Computed values

We ran Boltzmann equation in r2SCAN on K1 O8 P2 Ta1 (C2/c) (temperature: 300) and found that its mean phonon thermal conductivity at 300 K calculated with the r2SCAN functional is 0.95 W/mK, its minimum over directions of the lattice thermal conductivity κ<sub>l</sub> at 300 K from r2SCAN Boltzmann transport is 0.49 W/mK, its κ<sub>ph</sub> anisotropy ratio (max/min, 300 K, r2SCAN-BTE) is 2.59, its ⟨Γ/ω⟩ (phonon BTE, r2SCAN, 300 K) is 6.7 % and its wave-like tunneling fraction of the lattice thermal conductivity at 300 K from the Boltzmann transport equation with r2SCAN is 33 %.
We ran Boltzmann equation in r2SCAN on As1 Rh1 S1 (P2<sub>1</sub>3) (temperature: 300) and found that its mean phonon thermal conductivity at 300 K calculated with the r2SCAN functional is 29.1 W/mK.
When Be1 Pd1 S2 (P-4m2) is calculated with Boltzmann equation in r2SCAN, the mean phonon thermal conductivity at 300 K calculated with the r2SCAN functional is 30.6 W/mK.
We ran Boltzmann equation in r2SCAN on Cu2 Ga1 O4 Rh1 (R-3m) (temperature: 300) and found that its mean phonon thermal conductivity at 300 K calculated with the r2SCAN functional is 35.4 W/mK, its minimum over directions of the lattice thermal conductivity κ<sub>l</sub> at 300 K from r2SCAN Boltzmann transport is 27.74 W/mK, its κ<sub>ph</sub> anisotropy ratio (max/min, 300 K, r2SCAN-BTE) is 1.83, its ⟨Γ/ω⟩ (phonon BTE, r2SCAN, 300 K) is 1.2 % and its wave-like tunneling fraction of the lattice thermal conductivity at 300 K from the Boltzmann transport equation with r2SCAN is 1 %.
We ran Boltzmann equation in r2SCAN on BaLa2ZnO5 (I4/mcm) (temperature: 300) and found that its mean phonon thermal conductivity at 300 K calculated with the r2SCAN functional is 2.55 W/mK, its minimum over directions of the lattice thermal conductivity κ<sub>l</sub> at 300 K from r2SCAN Boltzmann transport is 2.42 W/mK, its κ<sub>ph</sub> anisotropy ratio (max/min, 300 K, r2SCAN-BTE) is 1.16, its ⟨Γ/ω⟩ (phonon BTE, r2SCAN, 300 K) is 3.5 % and its wave-like tunneling fraction of the lattice thermal conductivity at 300 K from the Boltzmann transport equation with r2SCAN is 18 %.
We ran Boltzmann equation in r2SCAN on Ho3SbO3 (C2/m) (temperature: 300) and found that its mean phonon thermal conductivity at 300 K calculated with the r2SCAN functional is 2.27 W/mK, its minimum over directions of the lattice thermal conductivity κ<sub>l</sub> at 300 K from r2SCAN Boltzmann transport is 1.77 W/mK, its κ<sub>ph</sub> anisotropy ratio (max/min, 300 K, r2SCAN-BTE) is 1.75, its mean relative phonon linewidth at 300 K (r2SCAN) is 3.8 % and its wave-like tunneling fraction of the lattice thermal conductivity at 300 K from the Boltzmann transport equation with r2SCAN is 11 %.
We ran Boltzmann equation in r2SCAN on O3 Ra1 Zr1 (Pm-3m) (temperature: 300) and found that its mean phonon thermal conductivity at 300 K calculated with the r2SCAN functional is 9.01 W/mK.
When Ca1 Na1 Sb1 (F-43m) (temperature: 300) is calculated with Boltzmann equation in r2SCAN, the mean phonon thermal conductivity at 300 K calculated with the r2SCAN functional is 5.4 W/mK, the minimum over directions of the lattice thermal conductivity κ<sub>l</sub> at 300 K from r2SCAN Boltzmann transport is 5.39 W/mK, the κ<sub>ph</sub> anisotropy ratio (max/min, 300 K, r2SCAN-BTE) is 1.00, the ⟨Γ/ω⟩ (phonon BTE, r2SCAN, 300 K) is 1.3 % and the wave-like tunneling fraction of the lattice thermal conductivity at 300 K from the Boltzmann transport equation with r2SCAN is 2 %.
We ran Boltzmann equation in r2SCAN on SrHf(BO3)2 (R-3) (temperature: 300) and found that its mean phonon thermal conductivity at 300 K calculated with the r2SCAN functional is 5.14 W/mK.
We ran Boltzmann equation in r2SCAN on M′-type SmTaO<sub>4</sub> (temperature: 300) and found that its mean phonon thermal conductivity at 300 K calculated with the r2SCAN functional is 7.5 W/mK, its minimum over directions of the lattice thermal conductivity κ<sub>l</sub> at 300 K from r2SCAN Boltzmann transport is 5.70 W/mK, its κ<sub>ph</sub> anisotropy ratio (max/min, 300 K, r2SCAN-BTE) is 1.56, its ⟨Γ/ω⟩ (phonon BTE, r2SCAN, 300 K) is 1.8 % and its wave-like tunneling fraction of the lattice thermal conductivity at 300 K from the Boltzmann transport equation with r2SCAN is 4 %.
When Cu1 O4 Rh1 Zn2 (R-3m) (temperature: 300) is calculated with Boltzmann equation in r2SCAN, the mean phonon thermal conductivity at 300 K calculated with the r2SCAN functional is 29.2 W/mK, the minimum over directions of the lattice thermal conductivity κ<sub>l</sub> at 300 K from r2SCAN Boltzmann transport is 19.15 W/mK, the κ<sub>ph</sub> anisotropy ratio (max/min, 300 K, r2SCAN-BTE) is 1.78, the ⟨Γ/ω⟩ (phonon BTE, r2SCAN, 300 K) is 0.6 % and the wave-like tunneling fraction of the lattice thermal conductivity at 300 K from the Boltzmann transport equation with r2SCAN is 1 %.
When Ag1 O2 Y1 (R-3m) (temperature: 300) is calculated with Boltzmann equation in r2SCAN, the mean phonon thermal conductivity at 300 K calculated with the r2SCAN functional is 15.9 W/mK, the minimum over directions of the lattice thermal conductivity κ<sub>l</sub> at 300 K from r2SCAN Boltzmann transport is 13.68 W/mK, the κ<sub>ph</sub> anisotropy ratio (max/min, 300 K, r2SCAN-BTE) is 1.49, the ⟨Γ/ω⟩ (phonon BTE, r2SCAN, 300 K) is 2.2 % and the wave-like tunneling fraction of the lattice thermal conductivity at 300 K from the Boltzmann transport equation with r2SCAN is 1 %.